{"formula": "cubic Ti3MgN", "sg": "No. 221", "xc": "HSE", "remark": "doubtful: it includes the strain energy of another functional's geometry", "formation enthalpy [eV per atom]": -0.74}
{"formula": "hexagonal Zr4GeCdC2", "sg": "No. 187", "xc": "r²SCAN", "formation enthalpy [eV per atom]": -0.80}
{"formula": "ZrTi5O8", "sg": "Cmmm", "xc": "r²SCAN", "formation enthalpy [eV per atom]": -3.04}
{"formula": "monoclinic BiAuTe", "sg": "No. 15", "xc": "BEEF-vdW", "remark": "doubtful: it includes the strain energy of another functional's geometry", "formation enthalpy [eV per atom]": -0.09}
{"formula": "Au6Sn5", "sg": "C2/c", "xc": "SG4", "remark": "doubtful: it includes the strain energy of another functional's geometry", "formation enthalpy [eV per atom]": -0.16}
{"formula": "trigonal WPdS2Se2", "sg": "No. 164", "xc": "LDA", "remark": "doubtful: it includes the strain energy of another functional's geometry", "formation enthalpy [eV per atom]": -0.32}
{"formula": "ScInTe2", "sg": "R-3m", "xc": "r2SCAN+rVV10", "formation enthalpy [eV per atom]": -1.00}
{"formula": "tetragonal Hg3S2Se", "sg": "No. 115", "case": "ordered P-4m2 structure with 22% unlike-atom pairs", "xc": "SG4", "formation enthalpy [eV per atom]": -0.14}
{"formula": "rhombohedral Al3In4N2Sb5", "sg": "No. 160", "xc": "r²SCAN", "formation enthalpy [eV per atom]": 0.04}
{"formula": "GePb10C3", "sg": "R3m", "xc": "PET-MAD-S 1.6 (machine-learned potential)", "remark": "doubtful: it includes the strain energy of another functional's geometry", "formation enthalpy [eV per atom]": 0.85}
{"formula": "BiNbO4", "sg": "Cmcm", "xc": "r²SCAN", "formation enthalpy [eV per atom]": -2.19}
{"formula": "monoclinic Mo4Se2TeS5", "sg": "No. 8", "xc": "optB88-vdW", "formation enthalpy [eV per atom]": -0.74}
{"formula": "orthorhombic NiZrSi3", "sg": "No. 65", "xc": "vdW-DF-cx", "remark": "doubtful: it includes the strain energy of another functional's geometry", "formation enthalpy [eV per atom]": -0.65}
{"formula": "K4NiPdTe4", "sg": "C2/m", "xc": "r²SCAN", "formation enthalpy [eV per atom]": -0.88}
{"formula": "rhombohedral GaFe3Mg2", "sg": "No. 166", "xc": "GGA-PBEsol", "formation enthalpy [eV per atom]": -0.03}
{"formula": "monoclinic SnGeSe2", "sg": "No. 5", "xc": "SCAN+rVV10", "formation enthalpy [eV per atom]": -0.27}
{"formula": "monoclinic PdCaSe2O6", "sg": "No. 15", "xc": "r²SCAN", "formation enthalpy [eV per atom]": -1.40}
{"formula": "rhombohedral SnHfSi4CGe5", "sg": "No. 146", "xc": "r²SCAN", "remark": "doubtful: it includes the strain energy of another functional's geometry", "formation enthalpy [eV per atom]": 0.37}
{"formula": "monoclinic C6H12N2S4Sn", "sg": "No. 15", "xc": "GGA-PBEsol", "remark": "doubtful: it includes the strain energy of another functional's geometry", "formation enthalpy [eV per atom]": -0.15}
{"formula": "tetragonal Ga2MnMgCa", "sg": "No. 123", "xc": "r²SCAN", "remark": "doubtful: it includes the strain energy of another functional's geometry", "formation enthalpy [eV per atom]": -0.05}
{"formula": "WPt6Zn", "sg": "P4/mmm", "xc": "r²SCAN", "formation enthalpy [eV per atom]": -0.35}
{"formula": "orthorhombic PtPdSi2", "sg": "No. 26", "xc": "HSE", "formation enthalpy [eV per atom]": -0.72}
{"formula": "rhombohedral Ga2Cr5C3", "sg": "No. 166", "xc": "MACE-MPA-0 (machine-learned potential)", "formation enthalpy [eV per atom]": -0.14}
{"formula": "Al6O", "sg": "R-3m", "xc": "GAM", "remark": "doubtful: it includes the strain energy of another functional's geometry", "formation enthalpy [eV per atom]": 0.23}